Calculated properties

We ran r2SCAN+rVV10 on freestanding 2H-MoS2 (monolayer, 2% biaxial tensile strain) with one S interstitial inside the sheet (remark: the same atoms are lower as another defect; such values missed their lab check) and found that its (+2/+1) defect level above the top of the valence band is -0.48 eV, its (+2/+1) defect level below the bottom of the conduction band is 1.78 eV, its charge-state transition energy E(+2/+1) on the absolute vacuum scale is -6.50 eV, its (+1/0) defect level above the top of the valence band is 0.18 eV, its (+1/0) defect level below the bottom of the conduction band is 1.12 eV and its charge-state transition energy E(+1/0) on the absolute vacuum scale is -5.84 eV.

When W in an interstitial position in cubic Y2O3 is calculated with G0W0@r2SCAN + r2SCAN relaxation energies (remark: a lower state may be missing; spin-orbit coupling matters here, and is left out; less sure for a partly filled d or f shell; the host's gap may be too narrow; not converged with the cell's size; not checked against measurements), the (+1/0) defect level above the top of the valence band is 4.49 eV.

When Si on Li's site in ferroelectric LiNbO3 (R3c) is calculated with HSE06 (remark: the host's gap is unsure), the (+3/+1) defect level above the top of the valence band is 4.45 eV and the (+3/+1) defect level below the bottom of the conduction band is 0.78 eV.

We ran HISS on Au on Ga's site in wurtzite GaN (P63mc) (net spin 1 μB at charge -1 and 0 μB at charge -2) (remark: this method missed its lab check) and found that its (-1/-2) defect level above the top of the valence band is 2.59 eV and its (-1/-2) defect level below the bottom of the conduction band is 1.46 eV.

When Sn on Si's site next to a vacancy of Si in diamond cubic Si (Fd-3m) (in its lowest form at each charge) is calculated with r2SCAN (remark: the spin is unsure), the (0/-1) defect level above the top of the valence band is 0.52 eV, the dε(0/-1)/dP, referenced to the VBM is -4 meV/GPa and the shift per unit pressure of the (0/-1) trap depth measured from the conduction band edge, E_C − E_T is -14 meV/GPa.

When the vacancy-In pair (V(O)–In(Hf)) in m-HfO2 (O site, CN = 3 (Hf), d_avg = 2.08 Å, M = 0 μB (q = +1), 1 μB (q = 0)) is calculated with HISS (remark: one charge is never the lowest (negative U); this method missed its lab check), the (+1/0) defect level above the top of the valence band is 4.47 eV and the (+1/0) defect level below the bottom of the conduction band is 2.11 eV.

When Na on Ga's site in β-Ga2O3 (C2/m) (in its lowest form at each charge) is calculated with HSE06 (remark: not checked against measurements), the (0/-1) defect level above the top of the valence band is 1.35 eV, the dε(0/-1)/dP, referenced to the VBM is 4 meV/GPa and the shift per unit pressure of the (0/-1) trap depth measured from the conduction band edge, E_C − E_T is 42 meV/GPa.

We ran r2SCAN with HSE06 band edges on a Pt substitutional on Si in alpha-Si3N4 (6c site, 4-fold coordinated by nitrogen, average site–N distance 1.74 Å) (remark: spin-orbit coupling matters here, and is left out; less sure for a partly filled d or f shell; an unsure finite-size correction; the host's gap may be too narrow) and found that its (-2/-3) defect level above the top of the valence band is 4.27 eV, its (-2/-3) defect level below the bottom of the conduction band is 1.86 eV, its (-3/-4) defect level above the top of the valence band is 4.61 eV and its (-3/-4) defect level below the bottom of the conduction band is 1.52 eV.

When the vacancy-Li pair (V(N)–Li(Al)) in wurtzite AlN (P63mc) (ground-state configuration in each charge state) is calculated with DD-r2SCAN (remark: not checked against measurements), the (0/-1) defect level above the top of the valence band is 2.58 eV, the dε(0/-1)/dP, referenced to the VBM is -21 meV/GPa and the shift per unit pressure of the (0/-1) trap depth measured from the conduction band edge, E_C − E_T is 65 meV/GPa.

We ran HSE06 on a Ge substitutional on Hf in zircon-type HfSiO4 (ground-state configuration in each charge state) (remark: not checked against measurements) and found that its (+1/0) defect level above the top of the valence band is 0.52 eV, its dε(+1/0)/dP, referenced to the VBM is -8 meV/GPa and its shift per unit pressure of the (+1/0) trap depth measured from the conduction band edge, E_C − E_T is 32 meV/GPa.

When the F-C pair (F(O)–C(Al)) in alpha-Al2O3 (ground-state configuration in each charge state) is calculated with HSE06 (remark: not checked against measurements), the (+1/0) defect level above the top of the valence band is 4.73 eV, the dε(+1/0)/dP, referenced to the VBM is 6 meV/GPa and the shift per unit pressure of the (+1/0) trap depth measured from the conduction band edge, E_C − E_T is 46 meV/GPa.

We ran r2SCAN+rVV10 with HSE06 band edges + a hydrogenic model with r2SCAN's band mass on Na in an interstitial position in 2H-MoSe2 (remark: a lower state may be missing) and found that its (+1/0) defect level above the top of the valence band is 1.34 eV and its (+1/0) defect level below the bottom of the conduction band is 0.05 eV.

We ran HSE06 on Co in an interstitial position in ScAl7N8 (Cm) (alloy with an ordered atomic arrangement) (remark: a lower state may be missing; less sure for a partly filled d or f shell; the host's gap may be too narrow; this method missed its lab check) and found that its (0/-1) defect level above the top of the valence band is 4.73 eV and its (0/-1) defect level below the bottom of the conduction band is 0.65 eV.

We ran HSE06 on a Zr monovacancy in monoclinic ZrO2 (spin-polarized, total moment 1 μB at charge state -3 and 0 μB at charge state -4) (remark: one charge is never the lowest (negative U)) and found that its (-3/-4) defect level above the top of the valence band is 1.76 eV and its (-3/-4) defect level below the bottom of the conduction band is 3.53 eV.

When Os on W's site in free-standing monolayer 2H-WSe2 is calculated with rev-vdW-DF2 (remark: such values missed their lab check), the (0/-1) defect level above the top of the valence band is 1.69 eV, the (0/-1) defect level below the bottom of the conduction band is -0.09 eV and the charge-state transition energy E(0/-1) on the absolute vacuum scale is -3.62 eV.

We ran HSE06 on a Ga substitutional on Ti in anatase (TiO2) (remark: the host's gap is unsure; not checked against measurements) and found that its (+3/+2) defect level above the top of the valence band is 0.70 eV and its (+3/+2) defect level below the bottom of the conduction band is 2.99 eV.

We ran rev-vdW-DF2 on fluorine atom replacing oxygen in a free-standing SnO monolayer (remark: such values missed their lab check) and found that its (-1/-2) defect level above the top of the valence band is 3.69 eV, its (-1/-2) defect level below the bottom of the conduction band is -0.65 eV and its charge-state transition energy E(-1/-2) on the absolute vacuum scale is -1.89 eV.

When a Ca substitutional on Si in 4H-SiC (at a cubic (k) Si lattice site, total spin moment 1 μB in the +1 charge state and 2 μB in the 0 charge state) is calculated with DD-r2SCAN (remark: the spin is unsure; may be a broken-symmetry spin state), the (+1/0) defect level above the top of the valence band is 0.77 eV and the (+1/0) defect level below the bottom of the conduction band is 2.74 eV.

We ran HSE06 on the nitrogen-on-oxygen substitutional defect in amorphous indium-gallium-zinc oxide (In:Ga:Zn molar ratio of 4:1:1) (O site, d(O–In) = 2.12, 2.15, 2.17, 2.20 Å in the pristine structure) (remark: a learned potential made the glass; not checked against measurements, and a related check on crystals missed; one site in one model) and found that its (+1/-1) defect level above the top of the valence band is 1.48 eV.

When As in an interstitial position in B-Nb2O5 is calculated with r2SCAN with HSE06 band edges (remark: a lower state may be missing; an unsure finite-size correction; the host's gap is unsure), the (+5/+3) defect level above the top of the valence band is 2.95 eV and the (+5/+3) defect level below the bottom of the conduction band is 1.11 eV.

When O interstitial in amorphous InGaZnO4 (cooling rate 270 K/ps) (at a site where it rests at charge 0 as a peroxide ion, with O bonded to Ga at 2.10 Å, In at 2.19 Å, Ga at 2.28 Å, and O bonded to In at 2.22 Å, In at 2.24 Å) is calculated with r2SCAN (remark: a learned potential made the glass; not checked against measurements, and a related check on crystals missed; one site in one model; includes a lasting rearrangement of the glass), the (0/-2) defect level above the top of the valence band is 0.44 eV.

When a F substitutional on O in rhombohedral BaTiO3 (R3m) is calculated with r2SCAN with HSE06 band edges + a polaron self-interaction correction (remark: the host's gap is unsure; this method missed its lab check), the (+1/0) defect level above the top of the valence band is 3.53 eV and the (+1/0) defect level below the bottom of the conduction band is 0.43 eV.

We ran DD-RSH-CAM on C in an interstitial position in Ge4Se3S (P-1) (alloy with an ordered atomic arrangement) (remark: a lower state may be missing; a charge may not be stable; this method missed its lab check) and found that its (+2/+1) defect level above the top of the valence band is 0.28 eV, its (+2/+1) defect level below the bottom of the conduction band is 1.14 eV, its (+1/0) defect level above the top of the valence band is 0.29 eV and its (+1/0) defect level below the bottom of the conduction band is 1.13 eV.

We ran r2SCAN with HSE06 band edges + a hydrogenic model with r2SCAN's band mass on K in an interstitial position in bixbyite In2O3 (Ia-3) (remark: a lower state may be missing; the host's gap may be too narrow) and found that its (+1/0) defect level above the top of the valence band is 2.58 eV and its (+1/0) defect level below the bottom of the conduction band is 0.03 eV.